First-principles data

At the r2SCAN, initial state alone level, Zn2H4C(CO3)2 (Cm, no. 8) (element: C) shows an average carbon 1s XPS binding energy (initial-state estimate) of 283.71 eV and a range of initial-state C 1s binding energies across sites of 6.05 eV.